According to r2SCAN, a near-interface O vacancy with incorporated H in the Al2O3/Ge(001) stack (0.4 Å into the amorphous Al2O3 from interface 1, the upper (001) face of Ge against Al2O3) (remark: one site in one model; includes a wider rearrangement of the stack; not checked against measurements) has an E_B for H relative to H_i 5.8 Å into a-Al2O3 (E_F at Ge VBM, E_B > 0 bound) of 0.13 eV, an E_B for H relative to H_i 5.8 Å into a-Al2O3 (E_F at Ge midgap, E_B > 0 bound) of 0.13 eV and a H binding energy, E_F at the bottom of the Ge conduction band, reference interstitial H 5.8 Å into amorphous Al2O3, positive when bound of 0.13 eV.